Within AM05, orthorhombic NiCu3 [#25] is found to have a density of states within about 0.2 eV of the Fermi level of 0.579 states/eV per atom and a mean Fermi velocity of 4.386 10⁵ m/s.
tetragonal TaNbPt3 [#99] was studied in PBEsol, where its density of states within about 0.2 eV of the Fermi level equals 0.562 states/eV per atom.
Within SOGGA, HfCo2NiSi5 [P3m1] (+1.6% uniaxial strain along [0001], other dimensions held) is found to have a density of states within about 0.2 eV of the Fermi level of 0.387 states/eV per atom, an energy relative to the unstrained cell of 2.531 meV/atom and a uniaxial stress, positive in tension of 4.006 GPa.
Within HSE06, tetragonal Ta4TiVFe2 [#123] (remark: doubtful: a missing or small moment may come from starting with too little spin, or none) is found to have a density of states within about 0.2 eV of the Fermi level of 0.413 states/eV per atom.
β-diplatinum silicide (+3.38% shear strain between [0001] and [1-100]) was studied in SCAN+rVV10, where its density of states within about 0.2 eV of the Fermi level equals 0.199 states/eV per atom.
tetragonal CaIrGa6 [#123] was studied in LDA, where its density of states within about 0.2 eV of the Fermi level equals 0.343 states/eV per atom.
Within r²SCAN+D3(BJ), TaS2 [R3m] (at 6 GPa) is found to have a density of states within about 0.2 eV of the Fermi level of 0.711 states/eV per atom and a mean Fermi velocity of 2.957 10⁵ m/s.
Within PBEsol, monoclinic Mg2Ni2Ga3 [#12] is found to have a density of states within about 0.2 eV of the Fermi level of 0.303 states/eV per atom.
tetragonal Hg2PoTe [#123] (+3% uniaxial strain along [110]) was studied in MS-B86bl, where its density of states within about 0.2 eV of the Fermi level equals 0.581 states/eV per atom, its mean Fermi velocity equals 8.228 10⁵ m/s and its uniaxial stress, positive in tension equals 1.892 GPa.
Within vdW-DF, LaRuC2 [Amm2] is found to have a density of states within about 0.2 eV of the Fermi level of 0.428 states/eV per atom and a mean Fermi velocity of 3.636 10⁵ m/s.
Within PBEsol, orthorhombic Nb3FeCu [#69] (on the lattice of Zr3FeCu) is found to have a density of states within about 0.2 eV of the Fermi level of 1.260 states/eV per atom.
tetragonal Ta5Pd2 [#139] (+3.6% uniaxial strain along [100]) was studied in SCAN, where its density of states within about 0.2 eV of the Fermi level equals 0.853 states/eV per atom.
Within WC, tetragonal Pt5Ag [#123] (+0.8% biaxial strain in the (100) plane) is found to have a density of states within about 0.2 eV of the Fermi level of 1.470 states/eV per atom.
Within LDA, HfTi2C2 [P3m1] (at 10 GPa) is found to have a density of states within about 0.2 eV of the Fermi level of 0.368 states/eV per atom.
Within r2SCAN, rhombohedral Sc2TeS [#166] (on the lattice of Y2TeS) is found to have a density of states within about 0.2 eV of the Fermi level of 0.534 states/eV per atom and a mean Fermi velocity of 2.349 10⁵ m/s.
Within PBEsol, Sc4RhCo2Hg [R-3m] is found to have a density of states within about 0.2 eV of the Fermi level of 0.639 states/eV per atom, a spin polarisation near the Fermi level of -4.41 % and a largest spin moment on one atom of 0.419 μB.
orthorhombic Hf2CoPd3Ge3 [#38] was studied in r2SCAN, where its density of states within about 0.2 eV of the Fermi level equals 0.546 states/eV per atom.
Within HSE06, In4Pd2GaAl [P-6m2] is found to have a density of states within about 0.2 eV of the Fermi level of 0.323 states/eV per atom.
cubic Ca8Co [#225] was studied in LDA (remark: doubtful), where its density of states within about 0.2 eV of the Fermi level equals 0.806 states/eV per atom.
trigonal Tl2LiMnH6 [#164] (at 4 GPa) was studied in LDA, where its density of states within about 0.2 eV of the Fermi level equals 0.329 states/eV per atom, its spin polarisation near the Fermi level equals -68.58 %, its largest spin moment on one atom equals 1.371 μB, its magnetocrystalline anisotropy (positive for an easy axis) equals -0.030 meV/atom, its magnetocrystalline anisotropy per volume (positive for an easy axis) equals -0.509 MJ/m³ and its orbital moment of the most magnetic element equals 0.006 μB.
tetragonal Pt5PbP [#123] (+2.4% biaxial strain in the (110) plane, other dimensions held) was studied in PBEsol, where its density of states within about 0.2 eV of the Fermi level equals 0.372 states/eV per atom, its energy relative to the unstrained cell equals 25.02 meV/atom and its mean in-plane stress, positive in tension equals 9.614 GPa.
hexagonal Mo4GaC2P [#187] was studied in PBEsol, where its density of states within about 0.2 eV of the Fermi level equals 0.585 states/eV per atom.
rutile-type ruthenium(IV) oxide was studied in rev-vdW-DF2, where its density of states within about 0.2 eV of the Fermi level equals 0.585 states/eV per atom.
Within HSE06, tetragonal Sc2Pd2Pb [#127] (+3% biaxial strain in the (110) plane) is found to have a density of states within about 0.2 eV of the Fermi level of 0.446 states/eV per atom and a mean in-plane stress, positive in tension of 3.584 GPa.
Within SCAN, Sr2PtCoSi2 [P-4m2] (+1.6% biaxial strain in the (001) plane, other dimensions held) is found to have a density of states within about 0.2 eV of the Fermi level of 0.543 states/eV per atom.
Sr2PdI [P21/m] was studied in HSE06, where its density of states within about 0.2 eV of the Fermi level equals 0.267 states/eV per atom.
tetragonal AgCuSeO4 [#82] was studied in PBEsol, where its density of states within about 0.2 eV of the Fermi level equals 0.281 states/eV per atom.
Within rVV10, 1T-niobium diselenide (+2.4% uniaxial strain along [11-20], other dimensions held) is found to have a density of states within about 0.2 eV of the Fermi level of 0.685 states/eV per atom, a mean Fermi velocity of 4.000 10⁵ m/s, an energy relative to the unstrained cell of 4.709 meV/atom and a uniaxial stress, positive in tension of 2.636 GPa.
tetragonal Ag3BiSe4 [#121] (-1.2% biaxial strain in the (001) plane) was studied in r2SCAN, where its density of states within about 0.2 eV of the Fermi level equals 0.514 states/eV per atom, its energy relative to the unstrained cell equals 0.715 meV/atom and its mean in-plane stress, positive in tension equals -0.333 GPa.
monoclinic Pt7In3 [#12] (-1.6% uniaxial strain along [010]) was studied in r2SCAN, where its density of states within about 0.2 eV of the Fermi level equals 0.506 states/eV per atom, its energy relative to the unstrained cell equals 1.515 meV/atom and its uniaxial stress, positive in tension equals -1.868 GPa.
Within PBEsol, orthorhombic Cu2NiSn3 [#65] is found to have a density of states within about 0.2 eV of the Fermi level of 0.414 states/eV per atom, a shear modulus (Hill average) of 35.85 GPa, a Young's modulus (Hill average) of 96.05 GPa, a Poisson's ratio (Hill average) of 0.340, a longitudinal speed of sound in a polycrystal of 4.203 km/s and a transverse speed of sound in a polycrystal of 2.071 km/s.
ScNiGa [P-62m] was studied in BEEF-vdW, where its density of states within about 0.2 eV of the Fermi level equals 0.775 states/eV per atom.